Simulation summary

crystal & space group & theory & result \\
\hline
La-Y-Au compound La$_3$Y$_2$Au$_3$ & #71 & r²SCAN & ε$_2$^inter(0.5 eV) 67; ε$_2$^inter(0.75 eV) 48; ε$_2$^inter(1 eV) 37; ε$_2$^inter(1.25 eV) 26; ε$_2$^inter(1.5 eV) 20; ε$_2$^inter(2 eV) 17 \\
Ca-La-Au compound CaLaAu & #189 & r²SCAN & EFG V$_{zz}$ (Ca) 0.58 ×10²¹ V/m²; Ca quadrupolar asymmetry parameter η$_Q$ 0.11; absolute value of eQV_zz/h at the calcium nucleus 0.570 MHz; Ca NQR frequency ν$_{NQR}$ (highest line) 0.122 MHz; EFG V$_{zz}$ (La) 4.79 ×10²¹ V/m²; La quadrupolar asymmetry parameter η$_Q$ 0.23 \\
barium hafnium antimonide (BaHfSb$_2$) & #166 & r²SCAN+rVV10 & occupied Sb 5p band centre relative to E$_F$ -2.27 eV \\
Sr2OIBr & C2/m & r²SCAN+rVV10 & m$_e$* at 18° from the (100) plane normal 0.34 m₀; m$_e$*[010] 0.40 m₀; electron effective mass m$_e$* at 18° from c 0.41 m₀ \\
CsKTl2Te2 & P-3m1 & r²SCAN+rVV10 & m$_h$* (ab plane) 0.66 m₀; effective hole mass along the crystallographic c axis 1.4 m₀ \\
C4H14MnN8O6 & P-1 & r²SCAN+rVV10 & shear modulus of elasticity 8.5 GPa; modulus of elasticity in tension 22.9 GPa; Poisson ratio 0.34; crystallographic density D$_x$ 1.75 g/cm3; bulk modulus under hydrostatic loading 16.5 GPa; A$_U$ 6.6 \\
CrAsO$_4$ & #74 & HSE & computed band gap E$_g$ 4.47 eV \\
lithium platinum fluoride (LiPtF$_6$) & #148 & r²SCAN & optical reflectivity R at 450 nm 11 %; optical reflectivity R at 550 nm 17 %; optical reflectivity R at 633 nm 14 %; optical reflectivity R at 650 nm 13 % \\
Ca2Au15Bi2 & R-3m & r²SCAN & volume per atom 20.7 A^3/atom \\
UNa$_{2}$KBr$_{6}$ & R3, No. 146 & r²SCAN+U & mean Bader charge on potassium atoms 0.86 e; mean Bader charge on sodium atoms 0.88 e; mean Bader charge on uranium atoms 2.04 e; mean Bader charge on bromine atoms -0.78 e \\
strontium rhodium boride (SrRh$_{12}$B$_6$) & #166 & r²SCAN & shear modulus of elasticity 86.5 GPa; modulus of elasticity in tension 230 GPa; Poisson ratio 0.33; crystallographic density D$_x$ 9.58 g/cm3; bulk modulus under hydrostatic loading 223 GPa; A$_U$ 0.43 \\
RaEuHfSnO6 & F-43m & r²SCAN shifted to the HSE06 gap & n$_∞$ 1.96; high-frequency dielectric constant ε$_∞$ 3.84; index of refraction at 589 nm 1.99; Abbe number 40; energy at which direct absorption first reaches 1 per micrometre 3.98 eV; computed absorption onset energy minus bandgap 0.85 eV \\
cesium rubidium neptunium bromide (CsRb$_2$NpBr$_8$) & #10 & r²SCAN+rVV10 & size of the spin moment per neptunium atom with spin-orbit interaction included 2.79 μ_B \\
Y2Cu3Ga & Fmmm & r²SCAN & ε$_2$^inter(0.5 eV) 99; ε$_2$^inter(0.75 eV) 66; ε$_2$^inter(1 eV) 38; ε$_2$^inter(1.25 eV) 22; ε$_2$^inter(1.5 eV) 16; ε$_2$^inter(2 eV) 8.4 \\
ScYSeS & #160 & r²SCAN & ω$_p$ 1.30 eV; root-mean-square Fermi velocity 3.16 ×10⁵ m/s; interconnect figure of merit ρλ 96.7 ×10⁻¹⁶ Ω m²; smallest intraband plasma frequency 1.06 eV; largest principal plasma frequency 1.40 eV; best-axis ρλ 82.2 ×10⁻¹⁶ Ω m² \\
BaY4In5 & P4/mmm & r²SCAN & EFG V$_{zz}$ (Ba) -9.25 ×10²¹ V/m²; Ba quadrupolar asymmetry parameter η$_Q$ 0.00; absolute value of eQV_zz/h at the barium nucleus 52.8 MHz; Ba NQR frequency ν$_{NQR}$ (highest line) 26.4 MHz \\
strontium thorium niobium oxide (SrThNb$_2$O$_8$) & #82 & r²SCAN shifted to the HSE06 gap & index of refraction at 589 nm for light polarized perpendicular to the c-axis 2.11; c-axis refractive index at 589 nm 2.04 \\
cesium sodium chromium chloride (Cs$_2$NaCrCl$_6$) & #164 & r²SCAN+U+rVV10 & ΔE$_f$ -1.97 eV per atom \\
Fr3Li2F5 & Fmm2 & r²SCAN shifted to the HSE06 gap & energy at which direct absorption first reaches 1 per micrometre 7.26 eV; computed absorption onset energy minus bandgap 0.46 eV; energy at which direct absorption first reaches 10 per micrometre 8.55 eV; direct optical absorption coefficient α at λ = 589 nm 0.00 per μm; ideal solar conversion efficiency of a 0.5 micron thick PV cell without phonon-assisted absorption 0.0 % \\
zinc indium oxide (Zn$_3$In$_2$O$_6$) & #11 & r²SCAN & distance to the convex hull 40 meV/atom; cohesive energy 4.08 eV per atom; crystallographic density D$_x$ 6.29 g/cm3 \\
K3AlBr6 & Cmc21 & r²SCAN+rVV10 & distance to the convex hull 76 meV/atom; cohesive energy 3.20 eV per atom; crystallographic density D$_x$ 2.89 g/cm3 \\
Nd$_2$H$_2$I$_3$Br & #156 & r²SCAN+rVV10 & m$_e$* 1.10 m₀ \\
CoFe$_2$P$_3$O$_{12}$ & #167 & r²SCAN+U & avg. Bader vol. (Co) 8.8 Å^3; avg. Bader vol. (Fe) 7.5 Å^3; avg. Bader vol. (P) 2.8 Å^3; avg. Bader vol. (O) 14.8 Å^3 \\
Ti-V-Fe compound Ti$_4$VFe$_3$ & #123 & r²SCAN & avg. Bader vol. (Ti) 10.1 Å^3; avg. Bader vol. (V) 16.8 Å^3; avg. Bader vol. (Fe) 16.8 Å^3 \\
C$_{32}$H$_{16}$I$_2$N$_8$Sn & #2 & r²SCAN+rVV10 & effective mass of electrons at an angle of 5° to the crystallographic b axis 1.2 m₀; m$_e$* at 17° from the (100) plane normal 6.5 m₀; electron effective mass at 18° from [1$\bar{1}$1] 16 m₀ \\
Mo$_2$Br$_8$Cl & #12 & r²SCAN+U+rVV10 & electron density-of-states effective mass 6.6 m₀; 300 K effective density of conduction-band states N$_C$ 4.2e+20 cm⁻³; gap to the next-higher conduction band in the same spin channel 0.58 eV; effective mass of holes 2.1 m₀; DOS effective mass m*$_{DOS}$ (holes) 2.2 m₀; N$_V$ (300 K) 8e+19 cm⁻³ \\
Fe$_2$BiSi$_2$O$_9$ & #1 & r²SCAN+U+rVV10 & EFG V$_{zz}$ (Bi) -42.6 ×10²¹ V/m²; Bi quadrupolar asymmetry parameter η$_Q$ 0.20; absolute value of eQV_zz/h at the bismuth nucleus 435 MHz; Bi NQR frequency ν$_{NQR}$ (highest line) 72.2 MHz \\
sodium neptunium selenide (NaNpSe$_2$) & #166 & r²SCAN+rVV10 & volume per atom 26.7 A^3/atom \\
iron vanadium oxide (FeV$_3$O$_8$) & #2 & r²SCAN+U & volume per atom 11.5 A^3/atom \\
thallium manganese chloride (Tl$_2$Mn$_3$Cl$_8$) & #12 & r²SCAN+U+rVV10 & volume per atom 27.4 A^3/atom \\
Ca-Al-Bi compound Ca$_5$Al$_2$Bi$_6$ & #55 & r²SCAN+rVV10 & ω$_p$ 1.73 eV; root-mean-square Fermi velocity 4.37 ×10⁵ m/s; interconnect figure of merit ρλ 76.9 ×10⁻¹⁶ Ω m²; smallest intraband plasma frequency 0.92 eV; largest principal plasma frequency 2.16 eV; best-axis ρλ 57.0 ×10⁻¹⁶ Ω m² \\
CaCl$_2$·2H$_2$O & #60 & r²SCAN+rVV10 & mean Bader charge on calcium atoms 1.64 e; mean Bader charge on oxygen atoms -1.27 e; mean Bader charge on hydrogen atoms 0.62 e; mean Bader charge on chlorine atoms -0.79 e \\